Computed values

We ran DFT-PBEsol on a single Rh adatom on two layers of pseudomorphic Ir on Rh(111) (remark: the same calculation in r2SCAN+rVV10 missed its lab check on metal adatoms; the added element's arrangement is assumed) and found that its adatom binding energy relative to the free atom (negative = bound) is -5.316 eV.
We ran rev-vdW-DF2 on a single In adatom on monolayer MoS₂ (remark: the same calculation in r2SCAN+rVV10 missed its lab check on metal adatoms) and found that its adatom binding energy relative to the free atom (negative = bound) is -1.291 eV.
When a single Sb adatom on bare θ-TaN(0001), ending in Ta is calculated with rev-vdW-DF2 (remark: not checked against measurements), the adatom binding energy relative to the free atom (negative = bound) is -5.068 eV.
When a Mo adatom on bare InP(110) is calculated with HSE06+D3(BJ)//r2SCAN+rVV10 (remark: the same calculation in r2SCAN+rVV10 missed its lab check on metal adatoms; the adatom is metastable, as it's lower once it enters or rearranges the surface; it lies within the top layers, so is no ordinary adatom; D3's coefficients switch near this geometry; functionals disagree on its spin), the adatom binding energy relative to the free atom (negative = bound) is -2.833 eV.
When a single O adatom on bare TiN(100) is calculated with r2SCAN+rVV10 (remark: not checked against measurements; the program warned about an electronic state), the adatom binding energy relative to the free atom (negative = bound) is -6.107 eV.
We ran RPBE on a single Mo adatom on Ru(0001) under 1.5% of biaxial compression (remark: the same calculation in r2SCAN+rVV10 missed its lab check on metal adatoms) and found that its adatom binding energy relative to the free atom (negative = bound) is -4.698 eV.
We ran DFT-PBEsol on a Ga adatom on bare GaN(101̄0) (remark: the same calculation in r2SCAN+rVV10 missed its lab check on metal adatoms) and found that its adatom binding energy relative to the free atom (negative = bound) is -2.394 eV.
When an adsorbed Al monomer on fully H-capped Si(111) (one H per topmost Si) is calculated with r2SCAN+rVV10 (remark: this method missed its lab check on metal adatoms; the adatom is only metastable, as it can react with the surface; may depend on the cell and k-mesh), the adatom binding energy relative to the free atom (negative = bound) is -0.839 eV.
We ran rev-vdW-DF2 on an isolated Pt adatom on clean β-Si₃N₄(0001) (remark: the same calculation in r2SCAN+rVV10 missed its lab check on metal adatoms; the surface is metastable, as it has a lower form) and found that its adatom binding energy relative to the free atom (negative = bound) is -5.533 eV.
We ran RPBE on Ru/Cu(111) (single adatom, 3% biaxial tensile strain) (remark: the same calculation in r2SCAN+rVV10 missed its lab check on metal adatoms) and found that its adatom binding energy relative to the free atom (negative = bound) is -2.704 eV.
When H/Al(111) (single adatom) is calculated with DFT-PBEsol (remark: not checked against measurements), the adatom binding energy relative to the free atom (negative = bound) is -2.212 eV.
We ran RPBE on a single Cu adatom on the Ta_0.75Sn_0.25 top layer of Ta(110) (remark: the same calculation in r2SCAN+rVV10 missed its lab check on metal adatoms; the added element's arrangement is assumed) and found that its adatom binding energy relative to the free atom (negative = bound) is -2.930 eV.